Formula  System  Functional  Remark  log10 of the unblocked reaction probability per gas-surface encounter at 300 °C (no blocking by the layer)
the reaction MoOCl4* → MoOCl3* + Cl* on Mo(110) precovered with 3.6 C2H5 per nm²  1.12 nm² cell  harmonic transition-state theory on optB88-vdW//rev-vdW-DF2  the same calculation in rev-vdW-DF2 missed its lab check on clean surfaces' barriers; the layer rearranges into a higher form than its reference, and a lower one may exist; may be too fast, as any rise to the separated fragments isn't counted  0.0
the reaction Ru(PhEt)(chd)* → Ru(cyclo[C(CHCH3)CHCHCHCHCH])(chd)* + H* on Ru(0001) precovered with 7.5 O per nm²  1.59 nm² cell, PhEt: ethylbenzene, chd: 1,3-cyclohexadiene  harmonic transition-state theory on rev-vdW-DF2  this method missed its lab check on clean surfaces' barriers; any barrier to entering the layer is left out; may be too fast, as any rise to the separated fragments isn't counted  0.0
reaction Rh(C2H4)2(Cp)* → Rh(C2H4)2* + (Cp)* on Rh(111) precovered with 12.7 H per nm²  lateral cell area: 1.57 nm²  harmonic transition-state theory on RPBE//rev-vdW-DF2  any barrier to entering the layer is left out; DFT didn't follow the whole path; the saddle is mainly another motion than the bond's breaking; may be too fast, as any rise to the separated fragments isn't counted  -15.4
reaction Ir(EtCp)(cod)* → Ir(cyclo[CCH2CH2CHCHCH2CH2CH])(EtCp)* + H* on Ir(111) precovered with 7.4 O per nm²  1.61 nm² cell, cod: 1,5-cyclooctadiene  harmonic transition-state theory on rev-vdW-DF2  this method missed its lab check on clean surfaces' barriers; any barrier to entering the layer is left out; may be too fast, as any rise to the separated fragments isn't counted  -2.3